DFT results

| Crystal | Symmetry | System | Method | Remark | Result |
|---|---|---|---|---|---|
| α-quartz silicon(IV) oxide | P3₂21 | complex of a Hf-on-Si substitution and H at an interstitial site, charge 0, spin 1/2, about C1 symmetry, nucleus: H with 6 O at 2.30 to 2.53 Å and 1 Hf at 2.34 Å, part of the defect and with the most spin | r2SCAN on HSE06 geometries | this charge is never the stable one | isotropic ¹H hyperfine coupling a 1394 MHz; axial ¹H hyperfine coupling b (A∥ = a + 2b) 5.01 MHz; net spin on the atom (in its Voronoi cell) 0.793 electrons |
| monoclinic hafnium dioxide | P2₁/c | complex of an O-site vacancy and H at an interstitial site, charge -2, spin 1/2, on the O site with 4 Hf at a mean 2.20 Å, about C1 symmetry, nucleus: H with 3 Hf at 1.96 to 2.49 Å and 1 O at 2.21 Å, part of the defect, 3.56 Å from the atom with the most spin | HSE06 hybrid DFT | - | isotropic ¹H hyperfine coupling a 3.37 MHz; axial ¹H hyperfine coupling b (A∥ = a + 2b) 2.13 MHz; net spin on the atom (in its Voronoi cell) 0.015 electrons; net s spin on the atom (in its PAW sphere) 0.001 electrons |